{"formula": "LiTbSe₂ (lithium terbium selenide)", "sg": "R3̄m, #166", "case": "(112̄0) facet, 4.0-Å-thick slab", "xc": "HSE06", "calculated VBM–CBM gap [eV]": 3.54}
{"formula": "Nb6WMo5", "sg": "Immm", "case": "(001) surface, 6.8 Å film", "xc": "r2SCAN", "calculated VBM–CBM gap [eV]": 0.00}
{"formula": "intermetallic Pt₂Pd₈Sn (001) surface", "sg": "C2/m, #12", "case": "11.9-Å-thick slab", "xc": "optB88-vdW", "calculated VBM–CBM gap [eV]": 0.00}
{"formula": "intermetallic Hf₂Ir (001) surface", "sg": "I4/mmm, #139", "case": "15.6-Å-thick slab", "xc": "LDA", "calculated VBM–CBM gap [eV]": 0.00}
{"formula": "intermetallic NbW₄Mo", "sg": "C2/m, #12", "xc": "HSE06", "calculated VBM–CBM gap [eV]": 0.00}
{"formula": "Ti4HfGe3", "sg": "I4/mcm", "xc": "MVS", "calculated VBM–CBM gap [eV]": 0.00}
{"formula": "Sr₂CaMgCl₈ (strontium calcium magnesium chloride)", "sg": "Immm, #71", "xc": "rSCAN", "calculated VBM–CBM gap [eV]": 5.33}
{"formula": "intermetallic Mg₃Gd (110) surface", "sg": "Fm3̄m, #225", "case": "7.7-Å-thick slab", "xc": "optB86b-vdW+U+SOC", "remark": "not the ground state", "calculated VBM–CBM gap [eV]": 0.00}